Computed values

| formula | space group | case | method | remark | result |
|---|---|---|---|---|---|
| reaction Ni(tmeda)Cl2* → NiCl2* + tmeda* on Si-terminated NiSi2(111) | - | tmeda: tetramethylethylenediamine | rev-vdW-DF2 | this method missed its lab check; the path may rise further; a lower path, on which other bonds change too, may exist; it probably has a faster way to split; only an estimate, as no saddle converged | activation barrier from the adsorbed reactant 0.71 eV; energy of the transition state relative to the gas-phase reactant -0.88 eV |
| gas-phase ion-pair formation e⁻ + InH2(OMe) → InH2⁺ + OCH3⁻ + e⁻ | - | - | PBE0-D3(BJ)//ωB97X-D3(BJ) | not checked against measurements | thermochemical threshold energy at 0 K 8.45 eV |
| low-density a-InGaZnO4 model with ρ = 5.24 g·cm⁻³ | - | Ga atom (bonded to 5 O; 3.66 Å from the defect) at an O vacancy holding one H (charge +1; as H on metal; the missing O was bonded to 1 Ga and 2 Zn; nearest metals Ga at 1.6 Å, Zn at 2.0 Å, Zn at 2.1 Å, Zn at 3.4 Å and Ga at 3.6 Å) | DFT (r2SCAN) | such values missed their lab check; a learned potential made the glass; the sign means little, as η is near 1 | quadrupole coupling C_Q of ⁷¹Ga -12.3 MHz; field-gradient asymmetry η 0.92 |
| an O vacancy near the interface of amorphous SiO2 on amorphous InGaZnO4 (model 2) | - | 1.2 Å into the amorphous InGaZnO4 from interface 1, at a site bonded to 1 In + 2 Zn | hybrid DFT (HSE06) | one site in one model; one charge is only metastable; the defect moves or rebonds away from this site; a nearby site is lower; not converged with the cell's size; a lower structure may be missing; this method missed its lab check; includes rebonding | vertical level above valence band of amorphous InGaZnO4 (charge +1 to +2) 1.24 eV; mass-weighted displacement ΔQ between the charge states (+2/+1) 11.6 amu^½ Å |
| surface of amorphous HfO2, initially clean, on which O atoms at an areal density of 2.5 nm⁻² have each been replaced with 2 Br | - | reaction O(surface) + 2 HBr(g) → 2 Br(surface) + H2O(g), surface unit cell of 1.20 nm² | r2SCAN+rVV10 | not checked against measurements; a rebuilt layer, which a real surface needn't reach; one patch of a glass that a learned potential made | mean reaction energy (from zero up to this coverage) -2.05 eV; mean reaction energy (from 0.8 per nm² up to this coverage) -1.62 eV |
| Ru(0001) with a quarter monolayer of atomic oxygen adsorbed at hcp hollows in a (2×2) arrangement | - | surface O atom (bonded to 3 Ru, and to Mo of the adsorbate; 0.1 Å above the adsorbate-free surface's top heavy atom) beside intact adsorbed MoF6, θ = 0.99 nm⁻² | r2SCAN ΔSCF on r2SCAN+rVV10 geometries | its lab check passed, but had no case like this; partly dissociated, with a bond stretched by over 18% | core-level O 1s binding energy (from the Fermi level, calibrated to one measured line) 530.57 eV |
| two-atom system of uncharged Mn and Pd in free space | - | lowest-energy state found, with respect to the isolated atoms | scalar-relativistic LDA | not checked against measurements | interaction energy (0.6 Å apart) 1002.6 eV; interaction energy (0.7 Å apart) 546.3 eV; interaction energy (0.8 Å apart) 311.9 eV; interaction energy (0.9 Å apart) 185.4 eV; interaction energy (1 Å apart) 112.3 eV; interaction energy (1.1 Å apart) 68.14 eV |
| aqueous Sn(OH)3-OSn(OH)3 + F⁻ reaction (Sn–O cleavage, SnO2 cluster model) | - | no further explicit waters, etchant at 1 mol/L, a path on which the metal first binds the new group | ωB97M-V/SMD//B3LYP-D4 | this method missed its lab check; the metal has fewer neighbors than in many solids, so may react far more easily than its film; the metal may hold too few waters; with so few waters the separated reactants lie too high, so the etchant seems too reactive; ωB97M-V's barriers on metals are below measured ones; forms with a further bridge, which can be much lower, were left out | gas-phase electronic part of the Gibbs energy barrier at 25 °C 123.9 kJ/mol; continuum solvation part of the Gibbs energy barrier at 25 °C -10.7 kJ/mol; zero-point part of the Gibbs energy barrier at 25 °C -2.9 kJ/mol; thermal enthalpy part of the Gibbs energy barrier at 25 °C -2.0 kJ/mol; entropic (-TΔS) part of the Gibbs energy barrier at 25 °C 2.9 kJ/mol |
| HF adsorbed on chlorinated rutile TiO2(110), with 2.6 terminal Cl and 2.6 bridging Cl per nm² | - | coverage 0.87 per nm², intact | r2SCAN+rVV10 | - | deformation energy of the surface 0.32 eV; deformation energy of the adsorbate 0.22 eV; interaction energy of the deformed adsorbate and surface -1.54 eV; nonlocal dispersion term of the adsorption energy -0.15 eV; zero-point energy change on adsorption 0.05 eV; highest harmonic wavenumber of the adsorbate 2301 cm-1 |
| amorphous In-Zn oxide (In:Zn = 1:1) | - | O atom (neighbours In at 2.15 Å (which has 5 O), In at 2.25 Å (6 O), In at 2.30 Å (5 O), In at 2.44 Å (6 O); 2.31 Å from the defect) at interstitial H (charge -1; as H on metal; nearest metals In at 1.7 Å, In at 1.9 Å, In at 2.7 Å, In at 2.8 Å and In at 3.4 Å) | DFT (r2SCAN) | not checked against measurements; a learned potential made the glass; usually not the lowest form at this charge; without the cell's charged background, about 0.2 eV higher per unit of positive charge; with the core hole its sign may differ | initial-state O 1s binding-energy shift (relative to its element's mean in the defect-free film) -0.04 eV; initial-state O 1s binding-energy shift (relative to the same atom without the defect) -0.45 eV |
| BiLi | No. 123 | - | r2SCAN + SOC + Boltzmann transport | the same calculation in r2SCAN missed its lab check | phonon-limited resistivity at 673 K (along a) 34.5 μΩ cm; phonon-limited resistivity at 673 K (along c) 92.8 μΩ cm; phonon-limited resistivity at 673 K (averaged over directions) 43.6 μΩ cm |
| Si(100)-(2×1) with Cl-saturated dimers (1 Cl on each dimer Si) | - | one impact of a neutral 15 eV Ar atom, incident along the normal, aimed at a point 0.1 Å from the highest Si atom, on a line that passes 0.75 Å from Cl 1.9 Å above the top and 0.10 Å from Si at the top, slab at 0 K | DFT (r2SCAN) | not checked against measurements; one trajectory, not a mean | lasting energy change (of the relaxed slab and whatever left it, at rest, over the untouched slab and the free projectile) 4.55 eV |